Fe-Rh-Ir compound FeRhIr4 (space group Pmmm, #47)
functional: r2SCAN
CIELAB lightness L*: 89
a* value: 0.00
b* value: 2
C*: 2

vanadium gallium nitride (V2GaN) (space group R-3m, #166)
functional: r2SCAN
occupation n_2p per N atom: 4.1
barycentre of the filled part of the N 2p band referenced to the Fermi energy: -6.35 eV

HfZr3Ni2 (space group P4mm)
functional: r2SCAN
PDOS(EF) of hafnium 5d orbitals per eV per atom of Hf: 0.61
PDOS(EF) of zirconium 4d orbitals per eV per atom of Zr: 0.70
PDOS(EF) of nickel 3d orbitals per eV per atom of Ni: 0.48

C9H12N8 (space group P-1)
functional: r2SCAN+rVV10
first-neighbor distance r(H–N): 1.02 Å
first-neighbor distance r(C–H): 1.08 Å
first-neighbor distance r(C–N): 1.17 Å

Ba-Pd-Pt-Ga compound Ba2PdPtGa6 (space group R-3m, #166)
functional: r2SCAN
occupation n_4s per Ga atom: 1.2
barycentre of the filled part of the Ga 4s band referenced to the Fermi energy: -6.60 eV
occupation n_4p per Ga atom: 2.3
barycentre of the filled part of the Ga 4p band referenced to the Fermi energy: -3.26 eV

Mg-Ag compound Mg3Ag5 (space group P4/mmm, #123)
functional: r2SCAN
calculated band gap: 0.00 eV

(NH4)2Fe3(P2O7)2·2H2O (space group P21/c, #14)
functional: r2SCAN+U+rVV10
first-neighbor distance r(H–O): 0.98 Å
first-neighbor distance r(N–H): 1.02 Å
first-neighbor distance r(P–O): 1.51 Å
first-neighbor distance r(Fe–O): 2.07 Å

calcium cadmium nitride (Ca7Cd3N2) (space group Cmmm, #65)
functional: r2SCAN
occupation n_4d per Cd atom: 10
barycentre of the filled part of the Cd 4d band referenced to the Fermi energy: -8.79 eV
occupation n_2p per N atom: 4.9
barycentre of the filled part of the N 2p band referenced to the Fermi energy: -2.13 eV

Sc2Rh6P (space group Fm-3m)
functional: r2SCAN
first-neighbor distance r(Rh–P): 2.18 Å
first-neighbor distance r(Sc–Rh): 2.89 Å

terbium rhodium silicide (TbRh2Si2) (space group I4/mmm, #139)
functional: r2SCAN
optical absorption per unit volume of a small spherical particle in water between 400 and 700 nm: 22 μm²/μm³
optical absorption per unit volume of a small spherical particle in water between 700 and 1350 nm: 4.8 μm²/μm³

Tl3Mn2GeCl9 (space group P-3m1, #164)
functional: r2SCAN+U+rVV10
calculated minimum direct energy gap: 3.26 eV
calculated fundamental gap including spin–orbit effects: 2.77 eV

ordered TiIn0.75Ga0.25 (space group P4/mmm, #123)
functional: r2SCAN
second-order elastic constant C11: 197 GPa
second-order elastic constant C12: 52.2 GPa
second-order elastic constant C13: 66.5 GPa
second-order elastic constant C33: 161 GPa
second-order elastic constant C44: 82.9 GPa
second-order elastic constant C66: 39.5 GPa

Ba5Ru2O9Br2 (space group P63/mmc)
functional: r2SCAN
electric field gradient (EFG) Vzz at ruthenium nuclei: -0.95 ×10²¹ V/m²
EFG asymmetry parameter η at the Ru site: 0.09
magnitude of e²qQ/h at the Ru site: 10.5 MHz
highest nuclear quadrupole resonance frequency of ruthenium: 3.16 MHz
electric field gradient (EFG) Vzz at bromine nuclei: 0.04 ×10²¹ V/m²
EFG asymmetry parameter η at the Br site: 0.29

VPd (space group P4/mmm)
functional: r2SCAN
volume: 14.5 Å3/atom

titanium monoaluminide (space group Pmma, #51)
functional: r2SCAN
shear modulus G: 47.6 GPa
Young's modulus (Y): 125 GPa
negative ratio of transverse to axial strain: 0.32
ρ_calc: 3.84 g cm⁻³
hydrostatic bulk modulus: 115 GPa
AU: 4.4
expt.: TiAl (P4/mmm): Young's modulus = 176 GPa (polycrystal, 298 K, stoichiometric binary); TiAl (γ, L1_0, P4/mmm): density = 3.837 g/cm³; TiAl (γ, P4/mmm): shear modulus = 70.1 GPa, Poisson's ratio = 0.238, bulk modulus = 110 GPa (298 K)

octalithium silicate (space group P63cm, #185)
functional: r2SCAN
me* in the ab plane: 0.65 m0
electron mass parallel to the c-axis: 0.66 m0

Ti3Co4Cu (space group R-3m)
functional: r2SCAN
occupation n_3d per Ti atom: 3.0
barycentre of the filled part of the Ti 3d band referenced to the Fermi energy: -2.37 eV
occupation n_3d per Co atom: 7.9
barycentre of the filled part of the Co 3d band referenced to the Fermi energy: -2.32 eV
occupation n_3d per Cu atom: 9.7
barycentre of the filled part of the Cu 3d band referenced to the Fermi energy: -3.03 eV

Sr3OSe2 (space group C2/c, #15)
functional: HSE06
calculated minimum direct energy gap: 3.57 eV
calculated fundamental gap including spin–orbit effects: 3.48 eV

RbSrVCl6 (space group P312)
functional: HSE06
calculated minimum direct energy gap: 3.11 eV

Ca-Ag-Bi compound Ca2AgBi (space group P4/mmm, #123)
functional: r2SCAN+rVV10
optical absorption per unit volume of a small spherical particle in water between 400 and 700 nm: 24 μm²/μm³
optical absorption per unit volume of a small spherical particle in water between 700 and 1350 nm: 6.6 μm²/μm³

Mn2IrSi (space group I-4m2)
functional: r2SCAN
net magnetic moment μ: 0.00 μB per atom

Ta-Nb-Mo compound Ta2Nb5Mo4 (space group C2/m, #12)
functional: r2SCAN
shear modulus G: 59.0 GPa
Young's modulus (Y): 162 GPa
negative ratio of transverse to axial strain: 0.37
ρ_calc: 10.7 g cm⁻³
hydrostatic bulk modulus: 212 GPa
AU: 1.5

LaAgGa2 (space group Pnma)
functional: r2SCAN
solar-weighted absorptance of an optically thick sample: 40 %
visible transmittance T_vis at a film thickness of 10 nm: 14 %
spectral width of the indefinite-permittivity range: 0.00 eV
mean ε2 over 800–2500 nm (interband only, no Drude term): 39

K2Mg(NH2)4 (space group P21/c)
functional: r2SCAN
E above hull: 0.0 meV atom⁻¹
crystal binding energy relative to isolated atoms: 3.27 eV per atom
ρ_calc: 1.67 g cm⁻³
expt.: K2Mg(NH2)4 (orthorhombic): density = 1.62 g/cm³ (single crystal, X-ray density, X-ray diffraction)

sodium cobalt fluoride (Na2CoF4) (space group Pbam, #55)
functional: r2SCAN+U shifted to the HSE06 gap
real part of the refractive index for E ∥ a at 589 nm: 1.42
n (E ∥ b, λ = 589 nm): 1.43
c-axis refractive index at 589 nm: 1.44

NbPd8 (space group I4/mmm)
functional: r2SCAN
imaginary part of the interband dielectric function at 0.5 eV: 74
imaginary part of the interband dielectric function at 0.75 eV: 46
imaginary part of the interband dielectric function at 1 eV: 39
imaginary part of the interband dielectric function at 1.25 eV: 41
imaginary part of the interband dielectric function at 1.5 eV: 39
imaginary part of the interband dielectric function at 2 eV: 31

ordered Mg0.5Hg0.5O (space group R-3m, #166)
functional: r2SCAN
Pugh ratio (K/G): 3.64
compressional wave velocity: 4.28 km s⁻¹
vt: 1.92 km s⁻¹
average speed of sound: 2.17 km s⁻¹
Debye temperature: 272 K
κL,min: 0.80 W/(m·K)

Y6PdSe3S2 (space group C2/m, #12)
functional: r2SCAN
reflectivity at 450 nm: 19 %
reflectivity at 550 nm: 36 %
reflectivity at 633 nm: 53 %
reflectivity at 650 nm: 56 %

barium rhodium hafnium oxide (Ba3Rh2HfO9) (space group P-3m1, #164)
functional: r2SCAN
remark: metallic, and in good metals electrons carry most of the heat
Pugh ratio (K/G): 2.05
compressional wave velocity: 6.05 km s⁻¹
vt: 3.29 km s⁻¹
average speed of sound: 3.67 km s⁻¹
Debye temperature: 460 K
κL,min: 1.2 W/(m·K)

thallium strontium oxide (Tl2Sr3O6) (space group Pbam, #55)
functional: r2SCAN
average electron effective mass: 0.37 m0

Tl2MnGeF6 (space group Fm-3m, #225)
functional: r2SCAN+U
first-neighbor distance r(Mn–F): 2.11 Å
first-neighbor distance r(Ge–F): 2.22 Å
first-neighbor distance r(Tl–F): 3.07 Å

Ti2Pt2GaBi (space group I-42d)
functional: r2SCAN
shear modulus G: 52.7 GPa
Young's modulus (Y): 140 GPa
negative ratio of transverse to axial strain: 0.33
ρ_calc: 10.9 g cm⁻³
hydrostatic bulk modulus: 139 GPa
AU: 0.24